DFT results

HSE06//r²SCAN+rVV10 gives the reaction F(g) → F(surface) on initially unpassivated, dimerized diamond (100) in the symmetric (2×1) structure, after adsorbing 2.0 fluorine atoms per nm² (1.01 nm² supercell) (remark: r2SCAN+rVV10 missed its lab check on metals; r2SCAN+rVV10's magnetism here may be an artefact) a mean reaction energy (from zero up to this coverage) of -4.70 eV.